When Si_{In}-Be_{Ga} in CuAu-I ordered InGaAs2 (space group No. 115) (In and Ga in alternate (001) planes (the real alloy is mostly random), charge 0, C1 symmetry, local vibrational mode: the highest of 6) is calculated with HSE06 at r2SCAN's lattice, the harmonic wavenumber (64-site cell, one k-point) is 473 cm-1.